Simulation summary

## W9O25Cl4 (space group P2)
r2SCAN results
density: 4.36 g/cm³
energy above competing phases: 33 meV/atom
cohesive energy: 6.03 eV/atom

## HfZr2Si3O12 (space group I41/amd)
r2SCAN results
density: 5.40 g/cm³
cohesive energy: 7.09 eV/atom

## Cs2CoH5 (space group Fmm2)
r2SCAN results
density: 3.18 g/cm³
cohesive energy: 2.28 eV/atom

## La2ZnPtO6 (space group P21/c)
r2SCAN results
density: 8.34 g/cm³
energy above competing phases: -35 meV/atom
cohesive energy: 5.66 eV/atom

## NaHgBi (space group P4/nmm)
r2SCAN results
density: 8.18 g/cm³
energy above competing phases: 49 meV/atom
cohesive energy: 1.49 eV/atom
states at Fermi level: 0.29 per eV per atom

## RbBiO$_2$ (space group C2/c)
r2SCAN+U results
density: 6.34 g/cm³

## GdNi$_3$B (space group Pm$\bar{3}$m)
r2SCAN results
density: 8.86 g/cm³
energy above competing phases: 138 meV/atom
cohesive energy: 5.15 eV/atom
states at Fermi level: 0.81 per eV per atom

## Sr$_3$Tb$_2$Si$_3$O$_{12}$ (space group Pnma)
r2SCAN results
density: 5.09 g/cm³
energy above competing phases: 35 meV/atom

## K2ReF6 (space group P-3m1)
r2SCAN+rVV10 results
density: 4.84 g/cm³
energy above competing phases: -71 meV/atom
cohesive energy: 4.49 eV/atom

## KNiCoSe$_2$ (space group C222)
r2SCAN+rVV10 results
density: 5.15 g/cm³
energy above competing phases: 26 meV/atom
cohesive energy: 3.87 eV/atom
states at Fermi level: 0.15 per eV per atom

## Na$_2$CaCu$_3$O$_6$ (space group P$\bar{1}$)
r2SCAN results
density: 4.40 g/cm³
cohesive energy: 4.17 eV/atom

## Cs$_5$NaS$_2$ (space group I4/mcm)
PBE results
density: 2.68 g/cm³
cohesive energy: 2.08 eV/atom

## Ca2AuC2 (space group C2/m)
PBE results
density: 4.94 g/cm³
energy above competing phases: 157 meV/atom
cohesive energy: 4.74 eV/atom
states at Fermi level: 0.53 per eV per atom

## ThUAu$_4$ (space group P6/mmm)
r2SCAN results
density: 15.67 g/cm³
energy above competing phases: 2 meV/atom
cohesive energy: 4.81 eV/atom
states at Fermi level: 0.73 per eV per atom

## LaBi$_3$Fe$_4$O$_{12}$ (space group Pm)
r2SCAN+U results
density: 7.25 g/cm³
energy above competing phases: 39 meV/atom

## K3Au12Si4 (space group R3m)
r2SCAN results
density: 8.78 g/cm³
cohesive energy: 3.42 eV/atom
states at Fermi level: 0.22 per eV per atom